Computed values

Task: estimate the PBEsol result for orthorhombic Pb$_2$S$_2$Se$_2$Ti (Fmm2) (lattice parameters set to Cd$_2$TiSe$_2$S$_2$ values).
Answer: mean density of states in a window of roughly ±0.2 eV centred on E$_F$ 0.209 states/eV per atom

Task: estimate the GLLB-SC result for Zn2SSe (P3m1) (+2.25% uniaxial strain along [0001], other dimensions held).
Answer: theoretical E$_g$ 2.45 eV

Q: What does HSE06 give for Zn3Ge (Pm-3m)?
A: The cell volume per atom is 16.3 Å³ per atom.

Q: What does r2SCAN give for cubic CrW$_3$ (Fm-3m)?
A: The mean density of states in a window of roughly ±0.2 eV centred on E$_F$ is 0.477 states/eV per atom.

Q: What does evGW0@r2SCAN give for monoclinic S$_2$Zr (C2/m)?
A: The theoretical direct band gap is 2.074 eV.

Q: What does B1WC give for orthorhombic Al$_3$AsP$_2$ (Imm2) (biaxial ε$_∥$ = +0.5%, (100) plane)?
A: The theoretical direct band gap is 2.306 eV.

Q: What does r2SCAN give for cubic HfMnRhRu (F-43m)?
A: The net magnetization is 1.08 μB/atom.

Task: estimate the WC result for hexagonal As$_2$NiTi$_6$ (P-62m).
Answer: mean density of states in a window of roughly ±0.2 eV centred on E$_F$ 0.839 states/eV per atom